Simulation summary

Calculations on [Bi(C$_{2}$H$_{5}$O$_{7}$P$_{2}$)(H$_{2}$O)$_{4}$] dissolved in water (roughly pentagonal bipyramidal, singlet, ligand bound by 1 alcohol O and 2 phosphoryl O, protonated at phosphoryl O ×2; ligand, in any protonation state: 1-hydroxyethane-1,1-diphosphonate) with B3LYP-D4/C-PCM with no outer waters yield a r(Bi–O), ligand alcohol of 2.193 Å, a r(Bi–O_phosphoryl) of 2.347 Å, a minimum Bi–O(H2O) bond distance of 2.566 Å and a maximum Bi–O(water) bond length of 2.741 Å.